r2SCAN+rVV10 run on TaWS3Te (P1), neutral W-on-S antisite (site 5 of 6), 24-atom cell finished: N(E) within ~0.4 eV of E_F = 0.300 states/eV per atom
hybrid DFT (HSE06) run on Mg2Hf2Zr (I4/mmm), neutral Mg vacancy (VMg), supercell of 25 atoms finished: N(E) within ~0.4 eV of E_F = 0.611 states/eV per atom